Simulation summary

Sr2Ga2S5 (space group Pbca), at 300 K
functional: r²SCAN
lattice thermal conductivity (a): 1.7 W/(m K)
lattice thermal conductivity (b): 1.3 W/(m K)
lattice thermal conductivity (c): 1.7 W/(m K)